First-principles data

Q: What does HSE give for F replacing O complexed with Ge replacing Al (F_O–Ge_Al) in α-Al2O3 in R-3c, rhombohedral (charge -1, spin 1/2, about C1 symmetry) (remark: this charge is never the stable one)?
A: The total spin population on the Al atoms is 0.07 electrons, the total spin population on the F atoms is 0.02 electrons, the total spin population on the Ge atoms is 0.56 electrons and the total spin population on the O atoms is 0.36 electrons.

Task: estimate the DD-PBE0 on HSE06 geometries result for Mo replacing Al (Mo_Al) in wurtzite AlN in P63mc, hexagonal (charge 0, spin 1/2, about Cs symmetry) (remark: the ground state is unsure).
Answer: total spin population on the Al atoms 0.05 electrons, total spin population on the Mo atoms 0.79 electrons and total spin population on the N atoms 0.16 electrons